[DFT-HSE06] LaRuCoAs2 (lanthanum ruthenium cobalt arsenide) in No. 119: bulk modulus = 120 GPa
[DFT-PBEsol] Al3Ge (aluminum germanide) in No. 225 (remark: doubtful: the cell is unstable against strain in DFT): elastic constant C11 = 47.94 GPa, elastic constant C12 = 84.42 GPa, elastic constant C44 = 28.76 GPa
[PET-OMAD-S (machine-learned potential)] ordered Mg0.25Hg0.75Se in No. 215: energy of formation = -0.4 eV per atom
[PET-OMat-S (machine-learned potential)] SrLiZn intermetallic in No. 129: volume = 28 Å³ per atom
[DFT-r2SCAN] δ-SnAu, +1% uniaxial strain along [1-100] (remark: doubtful: the k-mesh, or the interpolation on it, may be too coarse): shortest distance from Au to its first shell of neighbours = 2.788 Å
[DFT-HSE06] Ba2AlBiO6 (barium aluminum bismuth oxide) in No. 225: computed smallest direct gap = 1.386 eV
[DFT-PBEsol] Ti2W3 in R-3m, +3% biaxial strain in the (0001) plane, other dimensions held: density of states within about 0.2 eV of the Fermi level = 1.216 states/eV per atom, energy relative to the unstrained cell = 42.41 meV/atom, mean in-plane stress, positive in tension = 13.48 GPa
[DFT-HSE06] TiCoBi intermetallic in No. 216: mean electron mass = 1.24 electron masses
[optB88-vdW] corundum V2O3 in R-3c, +2% biaxial strain in the (11-20) plane: net moment = 0.4 μB per atom
[PET-OMat-S+D3(BJ) (machine-learned potential)] Ga5P2As2Sb in R3m: lowest optical phonon at the zone centre (negative if imaginary) = 36.73 cm⁻¹
[DFT-HSE06] CuRb5SbAs in No. 160: density = 3.749 g/cm³, mean distance to the nearest neighbour = 3.166 Å, lattice constant a = 6.109 Å, lattice constant c = 28.27 Å, mean distance from the Rb site to its first shell of neighbours = 4.076 Å
[DFT-PBEsol] HfNiBi intermetallic in No. 216, +3% biaxial strain in the (110) plane, other dimensions held: density of states within about 0.2 eV of the Fermi level = 0.629 states/eV per atom, mean Fermi velocity = 4.499 10⁵ m/s, energy relative to the unstrained cell = 26.21 meV/atom, mean in-plane stress, positive in tension = 6.536 GPa
[DFT-PBEsol] Sr2AgMg in P4/mmm, on the lattice of Sr2AgZn: resistivity at 300 K = 18 μΩ cm
[DFT-r2SCAN] Ti4GaSn intermetallic in No. 187, -4.5% biaxial strain in the (11-20) plane: strain normal to the (11-20) plane = 2.947 %
[DFT-PBEsol] AgAl4 in I4/mmm: density of states within about 0.2 eV of the Fermi level = 0.332 states/eV per atom
[DFT-HSE06] ScTaP2 (scandium tantalum phosphide) in No. 166: lowest optical phonon at the zone centre (negative if imaginary) = 130.2 cm⁻¹